Calculated properties

Crystal & Case & Method & Remark & Binding energy (positive if bound) relative to 2 separate atoms of interstitial H 5.8 Å into the amorphous InGaZn4O7 (Fermi level at mid-gap of amorphous InGaZn4O7) [eV] & Binding energy (positive if bound) relative to 2 separate atoms of interstitial H 5.8 Å into the amorphous InGaZn4O7 (Fermi level at the CBM of amorphous InGaZn4O7) [eV] \\
\hline
Zn vacancy decorated with 2 H near the a-HfO$_{2}$/a-InGaZn$_{4}$O$_{7}$ heterointerface & depth in a-InGaZn$_{4}$O$_{7}$ = 2.2 Å, relative to interface 1 & r²SCAN & one site in one model; includes a wider rearrangement of the stack; not checked against measurements & 1.69 & 1.69 \\